Within HSE06, the V(W)⁰ defect in HfWCr4 (F-43m, No. 216) (cell size N_atoms = 24) is found to have a DOS near E_F (about ±0.4 eV) of 0.542 states/eV per atom.